r²SCAN+U+rVV10 predicts that rhombohedral AgBr6Mo (R-3, rhombohedral) has a formation energy per atom of -0.47 eV atom⁻¹.
r²SCAN predicts that monoclinic Ag2CuNpO6 (C2/m, monoclinic) has a formation energy per atom of -1.36 eV atom⁻¹.
r²SCAN+U gives K2MgMnF6 (P4/mmm) a formation energy per atom of -3.31 eV atom⁻¹.
r²SCAN+rVV10 gives monoclinic dilanthanum trisulfide (P2_1/m, monoclinic) a formation energy per atom of -2.48 eV atom⁻¹. In the lab, La2S3 (phase not stated) shows a formation enthalpy of -1284 kJ/mol (298 K).
r²SCAN predicts that ScGaSi (Cmcm) has a formation energy per atom of -0.52 eV atom⁻¹.
r²SCAN gives rhombohedral K2Np3O12Ti (R-3m, rhombohedral) a formation energy per atom of -2.91 eV atom⁻¹.
r²SCAN predicts that Zr2PdGa (Amm2) has a formation energy per atom of -0.64 eV atom⁻¹.
r²SCAN+rVV10 gives orthorhombic Hg2InRbTe4 (I222, orthorhombic) a formation energy per atom of -0.50 eV atom⁻¹.
r²SCAN predicts that orthorhombic Ge2NiSr (Cmcm, orthorhombic) has a formation energy per atom of -0.55 eV atom⁻¹.
r²SCAN gives tetragonal GaMoRh6 (P4/mmm, tetragonal) a formation energy per atom of -0.33 eV atom⁻¹.
r²SCAN gives Ca3InH2 (Cmcm) a formation energy per atom of -0.56 eV atom⁻¹.
r²SCAN+rVV10 predicts that monoclinic CaSb4Y3 (P2/c, monoclinic) has a formation energy per atom of -1.28 eV atom⁻¹.
r²SCAN gives tetragonal Ru3Y4Zn (P4/mmm, tetragonal) a formation energy per atom of -0.36 eV atom⁻¹.
r²SCAN predicts that monoclinic N6Na3NpTh2 (C2/m, monoclinic) has a formation energy per atom of -1.12 eV atom⁻¹.
r²SCAN predicts that orthorhombic Hf5Sc3 (Pmm2, orthorhombic) has a formation energy per atom of 0.01 eV atom⁻¹.
r²SCAN+rVV10 predicts that cubic radium sulphide (Fm-3m, cubic) has a formation energy per atom of -2.29 eV atom⁻¹.
r²SCAN+U+rVV10 gives monoclinic Br2CoCs2F2 (C2/m, monoclinic) a formation energy per atom of -2.11 eV atom⁻¹.
r²SCAN gives tetragonal Ca2PtSrY (P4/mmm, tetragonal) a formation energy per atom of -0.48 eV atom⁻¹.
r²SCAN predicts that NaCa2PuF8 (I4/mmm) has a formation energy per atom of -4.01 eV atom⁻¹.
r²SCAN+rVV10 predicts that CaPbZnCl6 (P-31c) has a formation energy per atom of -1.85 eV atom⁻¹.
r²SCAN+rVV10 predicts that triclinic CuPdS6 (P-1, triclinic) has a formation energy per atom of -0.13 eV atom⁻¹.
r²SCAN predicts that MnAuGa (Immm) has a formation energy per atom of -0.24 eV atom⁻¹.
r²SCAN gives monoclinic La5Ru2 (C2/c, monoclinic) a formation energy per atom of -0.29 eV atom⁻¹.
r²SCAN+rVV10 predicts that trigonal AuInTe (P3m1, trigonal) has a formation energy per atom of -0.21 eV atom⁻¹.
r²SCAN+rVV10 predicts that monoclinic K4S7V2 (C2/m, monoclinic) has a formation energy per atom of -1.23 eV atom⁻¹.
r²SCAN predicts that monoclinic MnNa2S6Sn2 (C2/m, monoclinic) has a formation energy per atom of -0.91 eV atom⁻¹.
r²SCAN gives hexagonal BiInMg14 (P-6m2, hexagonal) a formation energy per atom of -0.04 eV atom⁻¹.
r²SCAN predicts that monoclinic Al2As3Na2 (P2_1/c, monoclinic) has a formation energy per atom of -0.64 eV atom⁻¹.
r²SCAN+U gives orthorhombic CrMgO6Si2 (Pbca, orthorhombic) a formation energy per atom of -2.87 eV atom⁻¹.
r²SCAN predicts that Y2TiIr3Si4 (P-4m2) has a formation energy per atom of -1.03 eV atom⁻¹.
r²SCAN gives K4Au7Ge2 (R-3m) a formation energy per atom of -0.37 eV atom⁻¹.
r²SCAN predicts that triclinic BiEu3O7 (P-1, triclinic) has a formation energy per atom of -2.53 eV atom⁻¹.